{"formula": "Ti₄Co₃Cu", "sg": "Pmmm, orthorhombic", "case": "shear strain of +4.5% between the [100] and [010] directions", "xc": "WC", "remark": "doubtful: the result may owe much to the strain of another method's geometry", "net spin moment [μ_B/atom]": 0.19}
{"formula": "VCo₃Al₂", "sg": "P4/mmm, tetragonal", "xc": "mBEEF", "net spin moment [μ_B/atom]": 0.40}
{"formula": "TaAgNiCu", "sg": "I4̄m2, tetragonal", "case": "with the lattice vectors of TaRhNiCu", "xc": "optB88-vdW", "net spin moment [μ_B/atom]": 0.00}
{"formula": "NiPt₂Rh", "sg": "P4/mmm, tetragonal", "xc": "DFT-LDA", "net spin moment [μ_B/atom]": 0.31}
{"formula": "Cu3Au-type PtNi₃", "case": "+1% isotropic strain within the (110) plane", "xc": "r²SCAN", "net spin moment [μ_B/atom]": 0.72, "lab value": "unstrained PtNi3 (Cu3Au type (L1_2), ordered, Pm-3m): saturation moment per atom 0.38 μB (annealed, ordered; extrapolated to 0 K)"}
{"formula": "GdLaN₂", "sg": "R3̄m, rhombohedral", "xc": "AM05+U", "net spin moment [μ_B/atom]": 1.75}
{"formula": "Ca₅VO₆", "sg": "C2/m, monoclinic", "xc": "GGA-PBEsol", "remark": "not the ground state", "net spin moment [μ_B/atom]": 0.25}
{"formula": "Rb₂VCl₃F", "sg": "Immm, orthorhombic", "xc": "PBE0-1/3", "remark": "not the ground state", "net spin moment [μ_B/atom]": 0.43}